Compound; Space group; Case; observed; Functional; Calculated E_g [eV]
CaThF6; Cmmm, orthorhombic; -; -; hybrid DFT (HSE06); 9.02
CaYO2(NO2); Cmm2, orthorhombic; -; -; an optimally tuned hybrid with spin-orbit coupling; 4.66
AgCl; Pm-3m, cubic; -; AgCl (Fm-3m): band gap 3.2 eV (298 K); hybrid DFT (HSE06); 2.01
SnBrF; Cmce, orthorhombic; -; -; GW (G0W0@r2SCAN); 4.33
GaSi2As; I-42d, tetragonal; -; -; hybrid DFT (HSE06); 1.04
Cs2AgGaF6; Fm-3m; -; -; hybrid DFT (HSE06); 4.86
ThAsN; P4/nmm; no spin; -; r2SCAN+rVV10; 0.00
scheelite-type HfSiO4; I41/a; -; HfSiO4 (amorphous): band gap 6.0 eV; DD-r2SCANH with spin-orbit coupling; 7.87
Gd9O6N5; P2/m, monoclinic; -; -; DFT-PBE; 0.73
KLaMn4P4; P4/mmm; -; -; DFT (r2SCAN); 0.00
BiFeO3; Pcca, orthorhombic; -; -; hybrid DFT (HSE06); 3.42
CsInBr3; P-3m1, trigonal; -; -; hybrid DFT (HSE06); 3.11
ThI2Br2; I4_1md, tetragonal; -; -; r2SCAN+rVV10; 2.80
Cs2BeMn2Se4; P4_2/mcm, tetragonal; -; -; r2SCAN+rVV10; 2.33
Cu3SbS4; Pmn21; -; Cu3SbS4 (famatinite, I-42m): band gap 0.74 eV (298 K); HSEsol; 0.79
Hg3SeS3; P1; -; -; hybrid DFT (HSE06); 1.50